Computed values

Na3Cu2FeO6 (space group C2/m) by hybrid DFT (HSE06) (remark: without scattering by spins) -> κph(300 K) along a from HSE06 Boltzmann transport calculations 9.55 W/m-K, b-axis lattice thermal conductivity at room temperature (HSE06, phonon BTE) 15.34 W/m-K, lattice part of the thermal conductivity parallel to c at room temperature (Boltzmann transport theory, HSE06 hybrid DFT) 8.91 W/m-K, average lattice thermal conductivity without isotope scattering at room temperature from the Boltzmann transport equation using HSE06 11.98 W/m-K, maximum directional lattice thermal conductivity κ_lat at room temperature (BTE with HSE06 force constants) 15.34 W/m-K